Calculated properties

Compound; Space group; System; Method; Remark; Result
AsNbO4; P-1; neutral Nb-on-As antisite, 36-atom cell; SOGGA; -; "total spin magnetic moment of the cell 1.992 μB; maximum atom-resolved spin moment 0.764 μB"
Tl2RuCl2Br4(001) slab; C2/m, no. 12; 11.7 Å thick film; DFT-HSE06; -; maximum atom-resolved spin moment 1.510 μB
ScTi2PtN(100) slab; I4/mcm, no. 140; 11.4 Å thick film; DFT-HSE06; -; work function Φ 3.08 eV
KCu2BiCl6; P-1, no. 2; neutral Cl-site vacancy, 30-atom simulation cell; DFT-HSE06; -; "computed largest gap near EF 1.900 eV; computed highest occupied to lowest unoccupied eigenvalue gap 1.900 eV; total spin magnetic moment of the cell 1 μB; maximum atom-resolved spin moment 0.407 μB"
ordered Mg0.8Zn0.2Cu; P4/mmm, no. 123; neutral Mg on the Zn site, 40-site supercell, all Δμ = 0 relative to the elemental phases; DFT (LDA); doubtful: it includes the strain energy of another functional's geometry; defect formation enthalpy ΔHf 0.07 eV
GaAlS3; R32, no. 155; neutral interstitial Al, 70-site supercell, all Δμ = 0 relative to the elemental phases; DFT-r2SCAN; -; defect formation enthalpy ΔHf 1.63 eV
TaVCdBr6; Cm, no. 8; -; MGGAC; -; magnetization M 0.07 μ_B/atom
Zr3N; R-3c, no. 167; -; DFT-r2SCAN; -; "a-axis lattice constant 5.671 Å; c-axis length 15.73 Å; mass density 6.544 g/cc; average nearest-neighbor distance 2.266 Å; minimum nearest-neighbour distance 2.266 Å"
ordered Ge0.3Si0.7; I-4m2, no. 119; neutral Si-site vacancy (site 2 of 4), 50-atom simulation cell; DFT-r2SCAN; -; "average nearest-neighbor outward relaxation at the defect site -0.199 Å; maximum host-atom displacement 0.274 Å"
Pd2Te3(11-20) slab; R-3, no. 148; 10.6 Å thick film; DFT (LDA); -; computed band gap 0.00 eV
ScTi2N2(010) slab; Immm, no. 71; 6.2 Å thick film; DFT-PBEsol; -; E_surf 1.89 J m-2
TaPd2(001) slab; I4/mmm, no. 139; 4.2 Å thick film; optB88-vdW; -; DOS near EF (about ±0.2 eV) 1.372 states/eV per atom
Pd7Ag2; -; film with its surfaces parallel to the (10-11) planes, film thickness ~11 Å, {311}-oriented with respect to the parent cubic axes; DFT-HSE06; -; computed band gap 0.00 eV
MgB2S4(101) slab; I4/m, no. 87; 12.3 Å thick film; DFT-HSE06; -; E_vac − E_CBM 3.39 eV
ZrPt6Ag; P4/mmm; Zn substituting for Pt (next to 4 Ag and 8 Pt), 4.17% Zn; BEEF-vdW; -; DOS near EF (about ±0.4 eV) 0.745 states/eV per atom
LaAlB2O6; R-3, no. 148; O-site S, with 4.17% sulfur; r²SCAN+D4; doubtful: the cell isn't fully relaxed; "computed largest gap near EF 4.450 eV; computed highest occupied to lowest unoccupied eigenvalue gap 4.450 eV"
TiMoC(11-20) slab; R3m, no. 160; 7.5 Å thick film; HISS; doubtful: it includes the strain energy of another functional's geometry; E_surf 3.28 J m-2
Co3NiCu3(010) slab; Imm2, no. 44; 7.0 Å thick film; DFT-PBEsol; -; E_surf 2.40 J m-2
NaAlI4; I-4, no. 82; -; DFT (LDA); doubtful: it includes the strain energy of another functional's geometry; ΔHf -1.18 eV atom⁻¹
La2Rh4InSn3; P-4m2, no. 115; neutral Rh-site vacancy (site 3 of 3), 30-atom simulation cell; DFT-r2SCAN; -; "average nearest-neighbor outward relaxation at the defect site -0.094 Å; maximum host-atom displacement 0.153 Å"
Sc5ZrP6; C2/m, no. 12; -; vdW-DF-cx; doubtful: it includes the strain energy of another functional's geometry; ΔHf -1.61 eV atom⁻¹
V2CuAl; P4/mmm, no. 123; Cu-site Ag, sublattice concentration 1/8; DFT-PBEsol; -; substitution energy 0.73 eV
SrNiCuSi; P-6m2, no. 187; -; DFT-HSE06; -; computed band gap 0.00 eV
Ti4CN3(010) slab; P2/c, no. 13; 12.0 Å thick film; DFT-PBEsol; -; DOS near EF (about ±0.2 eV) 0.394 states/eV per atom